First-principles data

Cu(100) with Ru in a quarter of its top layer | DFT-PBEsol (remark: the added element's arrangement is assumed) | d-band centre of top-layer Cu relative to the Fermi level: -2.27 eV | d-band centre of top-layer Ru relative to the Fermi level: -0.93 eV